Computed values

When an O atom (bonded to 2 In and 1 Ga; 3.50 Å from the defect) at interstitial H (charge -1; as a hydroxyl; nearest metals Ga at 2.4 Å, Ga at 2.4 Å, Zn at 2.6 Å, Zn at 3.1 Å and Zn at 3.1 Å) in InGaZnO4 in the amorphous phase is calculated with HSE06 on r2SCAN geometries (remark: such values missed their lab check; a learned potential made the glass; metals trap two of the electrons, and in HSE06 such forms are almost never as stable as charge +1; includes a lasting rearrangement of the glass), the quadrupole coupling C_Q of ¹⁷O is 5.27 MHz. When Co solutes at the symmetric Σ11 (113)[1-10] tilt boundary in fcc Ir (occupying Ir lattice sites, 1.17 solutes per nm²) is calculated with DFT (LDA), the magnetic moment of the Co solute is 1.12 μB. We ran HSE06 ΔSCF on an Al atom (bonded to 5 O at 1.74 to 1.97 Å; 2.8 Å into the amorphous Al2O3 from the interface) in a stack of Al2O3 on the Ga-terminated GaSb(001) surface (remark: atoms' shifts narrowly missed their lab check; one small model of the interface; the frozen core made Al's shifts 12% off in test molecules) and found that its core-level Al 2p binding-energy shift (relative to the mean line inside the amorphous Al2O3) is -0.49 eV. When a surface N atom (bonded to 3 H and Hf; donating an H bond to O; 0.9 Å above the adsorbate-free surface's top heavy atom) beside reacted acetylacetone (enol) (split into C5H7O2 (on Hf) and H (on N)) on aminated (001) surface of monoclinic HfO2 with 3.8 bridging NH2 and 3.8 bridging OH groups per nm² (areal coverage of 0.95 per square nanometer) is calculated with r2SCAN ΔSCF on r2SCAN+rVV10 geometries (remark: its lab check passed, but had no case like this; the surface is metastable, as it has a lower form; other products may be lower), the core-level N 1s binding energy (from the vacuum level of the adsorbate-free surface, calibrated to one measured line) is 405.01 eV. We ran r2SCAN+rVV10 on rescaled rev-vdW-DF2 geometries on C_ad on the (111) face of Pd (carbon coverage of 1.7 nm⁻², most stable position) (remark: the same calculation in rev-vdW-DF2 missed its lab check on pure metals) and found that its adsorption energy (C taken from gaseous CH4 minus 2 H2, negative if exothermic) is 1.93 eV. We ran DFT-r2SCAN on titanium nitride (TiN) (Fm-3m) ([221] tensile deformation with full transverse and shear relaxation) (remark: past the first instability in r2SCAN) and found that its strain energy (at 30% tensile strain) is 714.9 meV/atom, its strain energy (at 32.5% tensile strain) is 795.3 meV/atom, its strain energy (at 35% tensile strain) is 875.1 meV/atom and its strain energy (at 37.5% tensile strain) is 954.0 meV/atom. We ran ωB97M-V//ωB97X-D3(BJ) on the gas-phase ion-pair formation e⁻ + CoOF2 → CoF2⁺ + O⁻ + e⁻ (remark: not checked against measurements; unsure, as CCSD(T) disagrees) and found that its thermochemical threshold energy at 0 K is 11.19 eV. We ran PBE0-D3(BJ)//ωB97X-D3(BJ) on gaseous Si(OMe)2 (name: dimethoxosilicon) (remark: not checked against measurements) and found that its vertical ionization energy is 9.05 eV and its adiabatic ionization energy is 8.42 eV. We ran RPBE//r2SCAN+rVV10 on the reaction Be (adatom) + Ga (top layer) → Be (top layer) + Ga (adatom) (an adatom's exchange into the top layer) on GaSb(110) surface without adsorbates (lateral cell area of 1.58 nm²) (remark: not checked against measurements) and found that its reaction energy is -0.74 eV. We ran DFT-r2SCAN on an O atom (bonded to 1 In and 3 Zn; 3.69 Å from the defect) at interstitial H (charge +1; as a hydroxyl; nearest metals Zn at 2.4 Å, Zn at 2.4 Å, Zn at 2.4 Å, In at 2.5 Å and In at 2.7 Å) in amorphous indium zinc oxide with an atomic In:Zn ratio of 1:3 (remark: such values missed their lab check; a learned potential made the glass) and found that its quadrupole coupling C_Q of ¹⁷O is 3.49 MHz and its field-gradient asymmetry η is 0.34. When aqueous CH3N4⁺ (singlet, protonated at ring N ×2; ligand, in any protonation state: tetrazolate) is calculated with ωB97M-V/SMD//B3LYP-D4 with no outer waters, the intrinsic atomic orbital charge on the most negative donor atom is -0.17 e and the intrinsic atomic orbital charge on the most positive H is 0.423 e. When a Zn atom (bonded to 4 O; 3.90 Å from the defect) at an O vacancy (charge 0; the missing O was bonded to 4 Zn; nearest metals Zn at 1.7 Å, Zn at 1.8 Å, Zn at 2.0 Å, Zn at 2.1 Å and Zn at 2.8 Å) in amorphous mixed oxide of indium, gallium and zinc in the atomic proportions 1:1:4 is calculated with HSE06 on r2SCAN geometries (remark: such values missed their lab check; a learned potential made the glass; the sign means little, as η is near 1), the quadrupole coupling C_Q of ⁶⁷Zn is 14.3 MHz. We ran PBEsol on r2SCAN+rVV10 geometries on the perovskite modification of GdScO3 (P21/m phase, (001) film, biaxial strain of -2%, a ≤ b in pseudocubic notation) (remark: not checked against measurements) and found that its mean Born effective charge of O along a is -2.73 e, its mean Born effective charge of O along b is -2.50 e and its mean Born effective charge of O along c is -2.69 e. When a C atom (in C5H15N2Si; bonded to 3 H and N; C-N 1.47 Å; one of 2 alike) of reacted SiMe2(NMe2)2 (split into C5H15N2Si (on Mo) and CH3 (on Mo)) on bare (110)-oriented molybdenum surface (areal coverage of 0.89 per square nanometer) is calculated with PBEsol ΔSCF on r2SCAN+rVV10 geometries (remark: its lab check passed, but had no case like this; other products may be lower), the core-level C 1s binding energy (from the Fermi level, calibrated to one measured line) is 285.63 eV. We ran DFT-r2SCAN on fcc Cu(100) with one adsorbed Al atom per cell (102 Å² surface cell) and found that its mean Cu-Al bond length between added atoms and the substrate is 2.42 Å. We ran rev-vdW-DF2 on the reaction Ti(N(CH3)2)2Cl2* + H* → Ti(N(CH3)2)Cl2* + HN(CH3)2* on Si-terminated C54-TiSi2(111) and found that its Ti-N distance in the transition state (breaking bond) is 3.79 Å, its N-H distance in the transition state (forming bond) is 1.45 Å, its magnitude of the transition state's imaginary frequency (rigid slab) is 1251 cm-1, its net Bader charge on the adsorbate in the transition state is -0.87 e and its zero-point correction to the forward barrier is -0.08 eV. We ran transition-state theory on RPBE with r2SCAN+rVV10's prefactor on a single adatom of Co on the Ru(0001) substrate capped with one pseudomorphic Pd layer (remark: not checked against measurements; the added element's arrangement is assumed; only a scale, as the barrier is under 3 kT) and found that its rate per path of hopping in the easiest direction (25 °C) is 1.7e+11 s⁻¹, its rate per path of hopping in the easiest direction (100 °C) is 2.8e+11 s⁻¹, its rate per path of hopping in the easiest direction (250 °C) is 5e+11 s⁻¹ and its rate per path of hopping in the easiest direction (400 °C) is 6.8e+11 s⁻¹. We ran binary-encounter-Bethe (BEB) theory on Hartree-Fock orbitals with an ωB97M-V threshold on gaseous GaCl3(AsH3) (name: (arsine)trichlorogallium) (remark: not checked against measurements) and found that its total electron-impact ionization cross section at 100 eV is 15.7 Å², its total electron-impact ionization cross section at 200 eV is 12.2 Å², its total electron-impact ionization cross section at 500 eV is 7.18 Å² and its total electron-impact ionization cross section at 1000 eV is 4.39 Å². We ran r2SCAN+rVV10 on interstitial C in 2H-WSe2 (P63/mmc) (remark: the spin is unsure; a lower state may be missing) and found that its unpaired electrons (charge +1) is 1, its unpaired electrons (charge 0) is 0.0, its unpaired electrons (charge -1) is 1, its unpaired electrons (charge -2) is 0.0, its local moment on the C atom (charge +1, in its PAW sphere) is 0.03 μB and its local moment on the C atom (charge -1, in its PAW sphere) is 0.02 μB. We ran DFT-r2SCAN on C (Fd-3m) (in tension along [110], other stresses relaxed) and found that its strain energy (at 1% tensile strain) is 2.0 meV/atom, its strain energy (at 2.5% tensile strain) is 12.3 meV/atom, its strain energy (at 5% tensile strain) is 46.6 meV/atom, its strain energy (at 7.5% tensile strain) is 99.3 meV/atom, its strain energy (at 10% tensile strain) is 166.8 meV/atom and its strain energy (at 12.5% tensile strain) is 246.3 meV/atom. When an additional silicon atom in the amorphous TaC matrix (geometry-optimized from the largest cavities, site average) is calculated with PBEsol on r2SCAN geometries (remark: the same calculation in r2SCAN missed its lab check; a learned potential made the glass; the glass settled further at some sites; single hops understate the barrier to diffusion), the barrier of the easiest single hop is 1.50 eV and the solution energy at the easiest hop's saddle (against bulk Si) is 1.06 eV. We ran DFT-HSE06 on Ag_Pt in free-standing monolayer 1T-PtS2 (remark: the spin is unsure; such sites, shapes and spins missed their lab check) and found that its net spin moment (charge -1) is 0.0 μB. When Ta incorporated on the Si sublattice in β-Si3N4 (charge state +1) is calculated with DFT-HSE06 (remark: its small supercell probably lowers the symmetry), the on-site force constant of Ta (softest direction) is 37.2 eV/Å², the on-site force constant of Ta (intermediate direction) is 45.6 eV/Å² and the on-site force constant of Ta (stiffest direction) is 54.3 eV/Å². We ran DFT-HSE06 on nitrogen vacancy (V_N) in the vicinity of the Al2O3/Al0.25Ga0.75N(0001) interface (1.5 Å inside Al0.25Ga0.75N from interface 1, where its Ga face (0001) meets Al2O3, site with bonds to 1 Al and 3 Ga) (remark: one site in one model; a metastable level; this method missed its lab check) and found that its transition level above valence band of Al0.25Ga0.75N (0/-1) is 3.33 eV, its transition level below conduction band of Al0.25Ga0.75N (0/-1) is 0.39 eV, its transition level above valence band of amorphous Al2O3 (0/-1) is 3.55 eV and its transition level below conduction band of amorphous Al2O3 (0/-1) is 1.89 eV.